DFT results

We ran r2SCAN+SOC on mobile electrons in KSbO<sub>2</sub> [C2/c] and found that its Seebeck coefficient S at T = 600 K and doping concentration 1e+18 cm⁻³ is -530 μV K⁻¹, its Seebeck coefficient S at T = 600 K and doping concentration 1e+19 cm⁻³ is -333 μV K⁻¹, its Seebeck coefficient S at T = 600 K and doping concentration 1e+20 cm⁻³ is -151 μV K⁻¹ and its Seebeck coefficient S at T = 600 K and doping concentration 1e+21 cm⁻³ is -41 μV K⁻¹. We ran r2SCAN on Gd<sub>2</sub>W<sub>2</sub>O<sub>9</sub> [P2<sub>1</sub>/c] (at 300 K) and found that its lattice thermal conductivity κ<sub>L</sub> of an individual 100 nm crystallite along the a axis is 2.6 W m⁻¹ K⁻¹, its lattice thermal conductivity κ<sub>L</sub> of an individual 100 nm crystallite along the b axis is 1.5 W m⁻¹ K⁻¹ and its lattice thermal conductivity κ<sub>L</sub> of an individual 100 nm crystallite along the c axis is 2.3 W m⁻¹ K⁻¹. When phi-Mn<sub>3</sub>Al<sub>10</sub> (at 300 K) is calculated with r2SCAN (remark: metallic, and in good metals electrons carry most of the heat; the lattice part leaves out scattering by electrons, so may be too high), the lattice thermal conductivity κ<sub>L</sub> is 6.0 W m⁻¹ K⁻¹, the isotopically pure κ<sub>ph</sub> is 6.0 W m⁻¹ K⁻¹, the phonon thermal conductivity κ<sub>ph</sub> in grains of size 100 nm is 4.4 W m⁻¹ K⁻¹, the lattice thermal diffusivity (D<sub>lat</sub>) is 2.4 mm²/s, the constant-volume heat capacity is 2.47 MJ/(m³ K) and the heat-capacity-weighted anharmonic linewidth (% of frequency) is 0.83. When beta-MgSO<sub>4</sub> (at 300 K) is calculated with r2SCAN, the median phonon mean free path for heat conduction is 30 nm, the median heat-carrier speed is 3.2 km s⁻¹ and the thermal-conductivity-weighted median phonon lifetime is 9.1 ps. We ran r2SCAN+SOC on holes in Al2SbAs [I-42d] and found that its peak thermoelectric power factor per relaxation time at 300 K for a thermopower magnitude of 100 μV/K or more is 7.0 ×10¹⁰ W/(m K² s) and its peak thermoelectric power factor per relaxation time at 600 K for a thermopower magnitude of 100 μV/K or more is 27 ×10¹⁰ W/(m K² s). We ran r2SCAN+SOC on CdZn4O5 [I-4m2] (remark: The undoped crystal's own electrons and holes change the coefficient by 10 μV/K or more up to 10¹⁸ per cm³ at 600 K and up to 10¹⁹ at 900 K, and the second set's often at heavier doping and lower temperature too. Those values, of which some even have their sign reversed, hang on the gap, and on giving electrons and holes the same relaxation time. r2SCAN usually makes a gap too narrow. HSE06 gives these bands a gap of 1.88 eV) and found that its thermopower S (undoped, a direction, 600 K) is -475 μV K⁻¹, its thermopower S (undoped, a direction, 900 K) is -304 μV K⁻¹, its intrinsic Seebeck coefficient along the c axis at 600 K is -514 μV K⁻¹ and its intrinsic Seebeck coefficient along the c axis at 900 K is -344 μV K⁻¹. We ran r2SCAN on MnCoGe [P3m1] and found that its elastic compliance sum S<sub>11</sub> + S<sub>12</sub> at 0 K is 3.06 1/TPa, its compliance coefficient S13 (0 K) is -1.28 1/TPa and its compliance coefficient S33 (0 K) is 7.29 1/TPa. When SrB2S4 [R-3] is calculated with r2SCAN, the position of the strongest infrared absorption band is 863 cm^-1, the highest infrared intensity among the vibrational modes is 1910 km/mol, the combined IR intensity of all vibrational modes is 3106 km/mol and the ω<sub>LO</sub>,max is 964 cm^-1. When p-type carriers in BaSeS<sub>2</sub> [P-42<sub>1</sub>m] is calculated with HSE06+SOC, the Seebeck coefficient S at T = 600 K and doping concentration 1e+18 cm⁻³ is 712 μV K⁻¹, the Seebeck coefficient S at T = 600 K and doping concentration 1e+19 cm⁻³ is 514 μV K⁻¹, the Seebeck coefficient S at T = 600 K and doping concentration 1e+20 cm⁻³ is 320 μV K⁻¹ and the Seebeck coefficient S at T = 600 K and doping concentration 1e+21 cm⁻³ is 153 μV K⁻¹. When GeAsP [P21] (at 600 K) is calculated with r2SCAN+rVV10, the lattice thermal conductivity κ<sub>L</sub> of an individual 100 nm crystallite along the a axis is 4.5 W m⁻¹ K⁻¹, the lattice thermal conductivity κ<sub>L</sub> of an individual 100 nm crystallite along the b axis is 5.0 W m⁻¹ K⁻¹ and the lattice thermal conductivity κ<sub>L</sub> of an individual 100 nm crystallite along the c axis is 0.94 W m⁻¹ K⁻¹. We ran r2SCAN+rVV10 on MgGaAlTe<sub>4</sub> [I-4] and found that its Mg-projected ⟨ω<sub>ph</sub>⟩ is 225 cm^-1, its Ga-projected ⟨ω<sub>ph</sub>⟩ is 162 cm^-1, its Al-projected ⟨ω<sub>ph</sub>⟩ is 280 cm^-1 and its Te-projected ⟨ω<sub>ph</sub>⟩ is 101 cm^-1. We ran r2SCAN on the XPS Si 2p signal of V<sub>6</sub>Si<sub>5</sub> [Ibam] (reference: silicon, in space group 227) and found that its core-level binding energy referenced to the Fermi level is 98.65 eV, its binding energy shift ΔE<sub>B</sub> is -0.14 eV, its initial-state contribution to the core-level shift is 0.08 eV and its core-level shift due to final-state effects is -0.21 eV. We ran r2SCAN on β-HgCrO<sub>4</sub> and found that its computed E<sub>g</sub>^dir is 1.76 eV and its computed E<sub>gap</sub> with SO coupling is 1.72 eV. We ran r2SCAN+U on BaLaMnSnO<sub>6</sub> [Cm] (remark: has imaginary modes; without LO-TO splitting) and found that its top zone-centre optical mode is 702 cm^-1. We ran r2SCAN+rVV10 on AlGeSe<sub>3</sub> [P-31m] (at 600 K) and found that its frequency ω at which the normalized cumulative κ<sub>L</sub> of 100 nm grains reaches 50% is 51 cm^-1 and its frequency ω at which the normalized cumulative κ<sub>L</sub> of 100 nm grains reaches 90% is 93 cm^-1. When InMo<sub>3</sub>Te<sub>3</sub> [P6<sub>3</sub>/m] is calculated with r2SCAN+SOC (remark: The undoped crystal's own electrons and holes change the coefficient by 10 μV/K or more up to 10²⁰ per cm³ at 300 K, up to 10²⁰ at 600 K and up to 10²⁰ at 900 K, and the second set's often at heavier doping and lower temperature too. Those values, of which some even have their sign reversed, hang on the overlap, and on giving electrons and holes the same relaxation time. r2SCAN can close a real gap), the Seebeck coefficient S of the undoped material at 300 K is 22 μV K⁻¹, the Seebeck coefficient S of the undoped material at 600 K is 2 μV K⁻¹ and the Seebeck coefficient S of the undoped material at 900 K is -6 μV K⁻¹.